Computed values

formula & symmetry & theory & result \\
\hline
arsenic dioxide & #33 & r²SCAN+rVV10 & self-trapping energy E_ST of a hole 0.54 eV; depth of the hole polaron level 1.39 eV \\
Ca4SnAs4 & P-421c & HSE06 & computed E_g (direct) 1.33 eV \\